DFT results

Si2 Ti1 (Fddd, No. 70), randomly distributed N interstitials, c = 2.9/100 per lattice site | r2SCAN on PBEsol geometries | Fermi-level DOS per atom 0.32 states/(eV atom)
Mo1 Si2 (I4/mmm, No. 139), suspended 0.56 nm diameter [100]-oriented nanowire, wire stoichiometry Mo₂Si₄, 6 atoms in the 1D unit cell | PBEsol on rescaled r2SCAN geometries (remark: partly reconstructed from the ideal cut) | Fermi-level DOS per atom 0.314 states/(eV atom)
Nb (Im3̄m, No. 229), free-standing (111) slab, 2.97 nm thick,, 31 monolayers | r2SCAN (remark: a slightly lower magnetic state may exist) | Fermi-level DOS per atom 1.31 states/(eV atom)
Al1 Ni1 (Pm3̄m, No. 221), free-standing (110) slab, 1.21 nm thick,, thickness: 6 atomic layers, adsorbate: N (ordered, top side only), coverage: 8.6 atoms/nm² | RPBE on rescaled r2SCAN geometries | N(EF) per atom of the conductor 0.540 states/(eV atom)
Al3 Ni2 (P3̄m1, No. 164), vacancies created by randomly removing Ni atoms, 12.0 defects per 100 lattice sites, i.e. 30% of the Ni sublattice | PBEsol | Fermi-level DOS per atom 0.34 states/(eV atom)
Mo (Im3̄m, No. 229), free-standing (110) slab, 0.22 nm thick,, number of atomic layers N = 1 | r2SCAN (remark: the relaxation wasn't fully converged; magnetic here, unlike the bulk, perhaps spuriously; functionals differ widely on its moments) | Fermi-level DOS per atom 1.74 states/(eV atom)
MoP (P-6m2), free-standing 1.75 nm thick (0001) film, 11 atomic layers, both faces Mo-terminated, with 5.5 F atoms/nm² adsorbed in an ordered layer on the top face | RPBE on rescaled r2SCAN geometries | N(EF) per atom of the conductor 0.587 states/(eV atom)
C1 W1 (P6̄m2, No. 187), randomly distributed Si_W substitutional defects, 5.9 defects per 100 lattice sites, i.e. 12% of the W sublattice | LDA on PBEsol geometries (remark: some light atoms bonded to each other) | Fermi-level DOS per atom 0.23 states/(eV atom)
Al1 Ru1 (Pm3̄m, No. 221), randomly distributed W_Al substitutional defects, 2.8 defects per 100 lattice sites, i.e. 6% of the Al sublattice | r2SCAN on PBEsol geometries | Fermi-level DOS per atom 0.71 states/(eV atom)
Al3 Os2 (I4/mmm, No. 139), vacancies created by randomly removing Os atoms, 6.0 defects per 100 lattice sites, i.e. 15% of the Os sublattice | PBEsol | Fermi-level DOS per atom 0.33 states/(eV atom)
Al3 Sc1 (Pm3̄m, No. 221), free-standing (111) slab, 3.07 nm thick,, 13 monolayers | r2SCAN | Fermi-level DOS per atom 0.316 states/(eV atom)
CoAl in amorphous form, melt-quenched, begun with parallel moments | r2SCAN on PBEsol geometries (remark: this functional tends to overestimate metals' moments; a learned potential made the glass) | DOS(EF) 0.55 states/(eV atom) | energy above the Pm-3m crystal 0.362 eV/atom
Cu₈₀P₂₀ in amorphous form, from a melt-quench simulation | PBEsol (remark: a learned potential made the glass) | DOS(EF) 0.28 states/(eV atom)
Cu (Fm3̄m, No. 225), free-standing (100) slab, 0.72 nm thick,, thickness: 4 atomic layers, adsorbate: H (ordered, top side only), coverage: 7.8 atoms/nm² | r2SCAN | N(EF) per atom of the conductor 0.268 states/(eV atom)
Ni1 Si2 (Fm3̄m, No. 225), randomly distributed H interstitials, c = 12.1/100 per lattice site | PBEsol (remark: many defects may have changed form on relaxing; not fully relaxed) | Fermi-level DOS per atom 0.27 states/(eV atom)
Au (Fm3̄m, No. 225), suspended 1.07 nm diameter [100]-oriented nanowire, 21 atoms/cell | PBEsol on rescaled r2SCAN geometries | Fermi-level DOS per atom 0.379 states/(eV atom)
Rh (Fm3̄m, No. 225), free-standing (111) slab, 0.88 nm thick,, 4 monolayers | PBEsol + non-self-consistent spin-orbit coupling on rescaled r2SCAN geometries | Fermi-level DOS per atom 1.63 states/(eV atom)
Si1 Ti1 (Pnma, No. 62), randomly distributed Ti_Si substitutional defects, 6.2 defects per 100 lattice sites, i.e. 12% of the Si sublattice | LDA on PBEsol geometries (remark: run without spin, though such a defect may be magnetic) | Fermi-level DOS per atom 0.64 states/(eV atom)
Al2Ca (Fd-3m), randomly placed Ca vacancies, 5.9 per 100 lattice sites, or 18% of the Ca sites | r2SCAN on PBEsol geometries | Fermi-level DOS per atom 0.54 states/(eV atom)
W (Im3̄m, No. 229), free-standing (111) slab, 0.46 nm thick,, 5 monolayers | PBEsol on rescaled r2SCAN geometries | Fermi-level DOS per atom 0.622 states/(eV atom)
Ca1 Si1 (Cmcm, No. 63), vacancies created by randomly removing Si atoms, 6.2 defects per 100 lattice sites, i.e. 12% of the Si sublattice | r2SCAN on PBEsol geometries | Fermi-level DOS per atom 0.37 states/(eV atom)
P1 Ta1 (I4₁md, No. 109), free-standing (112) slab, 0.43 nm thick,, 4-atomic-layer slab, asymmetrically terminated, topmost layer Ta | RPBE on rescaled r2SCAN geometries | Fermi-level DOS per atom 0.0829 states/(eV atom)
Ag (Fm3̄m, No. 225), free-standing (100) slab, 3.08 nm thick,, 15 monolayers | PBEsol on rescaled r2SCAN geometries | Fermi-level DOS per atom 0.265 states/(eV atom)
Al3Ni (Pnma), randomly placed Ni atoms on Al sites, 6.2 per 100 lattice sites, or 8% of the Al sites | LDA on PBEsol geometries (remark: the lattice partly rebuilt itself on relaxing; a cell changed shape, which a film might not allow) | Fermi-level DOS per atom 0.35 states/(eV atom)